Computed values

Crystal & Space group & System & Method & Remark & Result & experiment \\
\hline
TiNb3CN3 & R3m & -4.5% biaxial strain in the (10-10) plane & r2SCAN & - & lattice constant a 3.165 Å; lattice constant c 29.09 Å; density 7.854 g/cm³; mean distance to the nearest neighbour 2.113 Å; shortest distance from Ti to its first shell of neighbours 2.048 Å; longest distance from Ti to its first shell of neighbours 2.243 Å & - \\
CaGa4O7 & C2/c & - & DD-r2SCANH & - & calculated band gap 5.9 eV & - \\
Heusler TiCo2Al & Fm-3m & - & PBEsol & - & magnetic moment 0.2 μB/atom & saturation moment per atom 0.177 μB (at 4.2 or 5 K) \\
cobalt mononitride (CoN) & P-6m2 & - & WC & doubtful: it includes the strain energy of another functional's geometry & energy relative to the zinc blende structure 444.5 meV/atom & - \\
AgAlCuNi & Pmmm & - & PBEsol & - & volume 13 Å³/atom & - \\
NbPd & P4/mmm & - & LAK & - & formation energy -0.2 eV/atom & - \\
CuP2U & P4/nmm & - & OFR2 & - & density of states within about 0.2 eV of the Fermi level 0.902 states/eV per atom; spin polarisation near the Fermi level 72.33 %; largest spin moment on one atom 2.058 μB & - \\
Rb2TlCl5 & I4mm & on the lattice of Cs2TlCl5 & PBEsol & - & calculated band gap 2.2 eV & - \\
germanium(IV) sulfide (GeS2) & I-42d & +3% strain along [001], no Poisson relaxation & WC & - & calculated smallest direct gap 2.663 eV & - \\
HgZn3S4 & P3m1 & +2% biaxial strain in the (0001) plane, other dimensions held & r2SCAN & doubtful & mean electronic relative permittivity 6.155; long-wavelength refractive index (mean over directions) 2.481 & - \\
Ba6Ni5Se15 & R32 & - & SCAN+rVV10 & doubtful: a missing or small moment may come from starting with too little spin, or none & calculated band gap 0.0 eV & - \\
CoPd2PtSi5 & P3m1 & - & r2SCAN & - & volume 15 Å³/atom & - \\
zinc(II) sulfide (ZnS) & Pm-3m & - & rSCAN & - & density of states within about 0.2 eV of the Fermi level 0.556 states/eV per atom; mean Fermi velocity 5.581 10⁵ m/s & - \\
α-cristobalite germanium oxide & P41212 & uniaxial [100] strain of +2% & PBEsol & - & energy relative to the unstrained cell 0.635 meV/atom; uniaxial stress, positive in tension 0.795 GPa & - \\
O3SbSr & C2/m & - & PBEsol & - & lowest optical phonon at the zone centre (negative if imaginary) 67.44 cm⁻¹; mean electronic relative permittivity 6.364; long-wavelength refractive index (mean over directions) 2.523 & - \\
ordered V3Sn0.5Ge0.5 & Pm-3 & - & r2SCAN & - & Poisson's ratio (Hill average) 0.469; longitudinal speed of sound in a polycrystal 5.224 km/s; transverse speed of sound in a polycrystal 1.259 km/s; elastic Debye temperature 176.9 K & - \\
MnFe2PdNi2 & Pmmm & at 4.5 GPa & r2SCAN & - & magnetic moment 0.0 μB/atom & - \\
Au2GeS2Se2Sr & P21212 & P21212-ordered, unlike-pair fraction 54% & SevenNet-0 (machine-learned potential) & - & elastic Debye temperature 109.8 K & - \\
ordered In0.25Ga0.75P0.25Sb0.75 & Amm2 & biaxial ε∥ = -3%, (100) plane & HSE06 & doubtful & extinction coefficient at 589 nm 0.514 & - \\
C5Mo2Si2W & P3m1 & - & MS2 & - & density of states within about 0.2 eV of the Fermi level 0.495 states/eV per atom & - \\
Al5NbTi6 & Cmmm & - & WC & - & volume 16 Å³/atom & - \\
As2GeO7 & P63/m & keeping the SiAs2O7 lattice & AK13 & - & electron effective mass 0.60 m_e & - \\
Al3Mn2Zn3 & Pmmm & - & AM05 & - & magnetic moment 0.6 μB/atom & - \\
CaOTeZn & P63mc & - & HSE06 & - & calculated band gap 2.5 eV & - \\
Co4FeNi & P6/mmm & - & rVV10 & - & volume 11 Å³/atom & - \\
ordered Rb0.5K0.5LiCdTe2 & C222 & - & HSE06 & - & volume 32 Å³/atom & - \\
NpOSe & P4/nmm & - & HSE06 & doubtful: the cells may be in different spin or electronic states, so their differences needn't come from the stated change & magnetic moment 1.0 μB/atom & - \\
IrO6PtRa & P312 & - & PBEsol & - & magnetic moment 0.1 μB/atom & - \\
molybdenum dioxide (MoO2) & Pbcn & - & LAK & - & density of states within about 0.4 eV of the Fermi level 0.313 states/eV per atom & - \\
CoInMn2N & P4/mmm & - & PBEsol & - & volume 11 Å³/atom & - \\
rhombohedral antimony tritelluride & - & [1-100], [0001] shear strain component = +1.12% & r2SCAN+D3(BJ) & - & energy relative to the unstrained cell 0.259 meV/atom; shear stress 0.220 GPa & - \\
Ni2Pd9Se & P4/mmm & keeping the Pd9Ni2Te lattice & r2SCAN & doubtful & magnetic moment 0.4 μB/atom & - \\